DFT (LDA) predicts that LaScO [P4/nmm, #129] has a DOS within ~0.2 eV of EF of 1.325 states/eV per atom.
DFT (r2SCAN) gives CoLi₇ [Fm-3m, #225] (remark: not the ground state) a DOS within ~0.2 eV of EF of 0.401 states/eV per atom, a spin polarization P close to the Fermi level of -6.54 % and a maximum spin magnetic moment on a single atom of 2.043 Bohr magnetons.